Computed values

| crystal | symmetry | system | method | remark | result |
|---|---|---|---|---|---|
| CuAu-I ordered InGaAs2 | - | Pt_Ga defect, μ_tot(q = +1) = 0 μB, μ_tot(q = 0) = 1 μB | HISS | the spin is unsure; such values missed their lab check | vertical emission energy if radiative (electron capture at charge +1) 0.68 eV; vertical photoionization energy (electron release from charge 0) 0.88 eV; vertical emission energy if radiative (hole capture at charge 0) 0.07 eV; vertical photoionization energy (hole release from charge +1) 0.27 eV |
| β-gallium oxide | C2/m, monoclinic | Cr_Ga defect, Ga site, CN = 4 (O), d_avg = 1.84 Å, M = 0 μB (q = +3), 1 μB (q = +2) | HSE06 | such energies were too low in their lab check | vertical emission energy if radiative (electron capture at charge +3) 2.70 eV |
| silicon-I | - | Sc_i defect, μ_tot(q = +1) = 2 μB, μ_tot(q = 0) = 3 μB | HISS | the spin is unsure; such values missed their lab check | vertical emission energy if radiative (electron capture at charge +1) 0.15 eV; vertical photoionization energy (electron release from charge 0) 0.27 eV; vertical emission energy if radiative (hole capture at charge 0) 1.15 eV; vertical photoionization energy (hole release from charge +1) 1.26 eV |
| HfZrO4 (HZO) | Pc, monoclinic | Mn_Hf defect, μ_tot(q = -1) = 4 μB, μ_tot(q = -2) = 5 μB | DD-r²SCAN | such values missed their lab check | vertical emission energy if radiative (electron capture at charge -1) 1.79 eV; vertical photoionization energy (electron release from charge -2) 4.76 eV |
| monoclinic HfO2 | P21/c | P on O's site, on the O site with 3 Hf neighbours at a mean 2.08 Å, net spin 1 μB at charge 0 and 0 μB at charge -1 | DD-r²SCAN | one charge is never the lowest (negative U); the host also self-traps holes; such values missed their lab check | vertical emission energy if radiative (hole capture at charge -1) 2.80 eV; vertical photoionization energy (hole release from charge 0) 4.74 eV |
| 4H-silicon carbide | - | Ag_i defect, spin magnetic moments of 1 and 0 μB in charge states +2 and +1, respectively, metastable in charge state +1 | r2SCAN | such energies were too low in their lab check | vertical emission energy if radiative (electron capture at charge +2) 2.04 eV; vertical photoionization energy (electron release from charge +1) 2.57 eV; vertical photoionization energy (hole release from charge +2) 0.57 eV |
| beta-Si3N4 | P63/m | vacancy of N next to a vacancy of Si, on the N site with 3 Si neighbours at a mean 1.73 Å, net spin 1 μB at charge -2 and 0 μB at charge -3 | r2SCAN | one charge is never the lowest (negative U); such energies were too low in their lab check | vertical emission energy if radiative (electron capture at charge -2) 2.41 eV; vertical photoionization energy (electron release from charge -3) 3.60 eV; vertical emission energy if radiative (hole capture at charge -3) 1.39 eV; vertical photoionization energy (hole release from charge -2) 2.58 eV |
| alpha-quartz silica | - | As_O defect, spin magnetic moments of 1 and 0 μB in charge states +2 and +1, respectively, metastable in charge state +1 | HISS | it has rearranged away from the named sites; a lower state was found; such values missed their lab check | vertical emission energy if radiative (electron capture at charge +2) 4.00 eV; vertical photoionization energy (electron release from charge +1) 6.08 eV; vertical emission energy if radiative (hole capture at charge +1) 2.90 eV; vertical photoionization energy (hole release from charge +2) 4.97 eV |